First-principles data

crystal  space group  case  method  calculated largest energy gap near the Fermi level [eV]  calculated electronic gap between occupied and empty levels [eV]
monoclinic K2 Pb1 Se4 Zr1  No. 10  neutral point defect Se_{i}, 32-atom cell  BLYP  0.799  0.799